DFT results

formula	system	method	distance from the Ni atom to its nearest neighbour, O (charge +3) [Å]	displacement of the Ni atom from the lattice site (charge +3) [Å]	distance from the Ni atom to its nearest neighbour, O (charge +1) [Å]	displacement of the Ni atom from the lattice site (charge +1) [Å]	distance from the Ni atom to its nearest neighbour, O (charge 0) [Å]	displacement of the Ni atom from the lattice site (charge 0) [Å]
bixbyite Sc2O3	Ni incorporated on the Sc sublattice (NiSc), Wyckoff 8a site, 6-fold coordinated by O, mean neighbour distance 2.12 Å	HSE06	1.92	0.00	1.92	0.00	1.95	0.00